First-principles data

| compound | system | theory | remark | activation energy E_a (reference: reactants adsorbed separately) [eV] |
|---|---|---|---|---|
| the reaction CH3CH* + O* → CH2CH* + OH* on Cu(111) | - | optB88-vdW//rev-vdW-DF2 | the same calculation in rev-vdW-DF2 missed its lab check | 0.62 |
| the reaction Ru(tmm)* + O* → Ru* + CH2C(CH2)CH2O* on Ru(10-15) | tmm: trimethylenemethane | rev-vdW-DF2 | this method missed its lab check; only an estimate, as no saddle converged | 2.25 |
| CH3OH* + F* -> CH3O* + HF* on Rh (111) | - | optB88-vdW//rev-vdW-DF2 | the same calculation in rev-vdW-DF2 missed its lab check; a lower minimum lies just before the saddle | 0.11 |
| reaction TiCl4* + Si* → TiCl3* + SiCl* on Si-terminated C54-TiSi2(111) | - | RPBE//rev-vdW-DF2 | the surface itself rearranges | 0.55 |
| reaction W((CH3)3CN)* + O* → W(CH3C(CH2)(CH3)N)* + OH* on W(110) | - | RPBE//rev-vdW-DF2 | a bond is so stretched that an adsorbate may be little more than its pieces; a ligand is bound by another atom than usual; the barrier may be far too high, as the path may not begin at the reactant's lowest pose | 2.24 |
| surface reaction between IrF6* and BH2* giving IrF5* and BH2F* on iridium (111) | - | RPBE//rev-vdW-DF2 | a reactant or product has no intact minimum; further bonds break past the saddle | 0.29 |
| step in which adsorbed Al(C2H5)3I and adsorbed TiI3 react to give adsorbed Al(C2H5)2I and adsorbed Ti(C2H5)I3 on Al-terminated Al3Ti(110) | - | RPBE//rev-vdW-DF2 | the barrier may be too low, as DFT didn't follow the whole path | 0.88 |
| reaction MoH2Cp2* + H* → MoHCp2* + H2* on Si-terminated hexagonal MoSi2(10-11) | - | RPBE//rev-vdW-DF2 | - | 0.88 |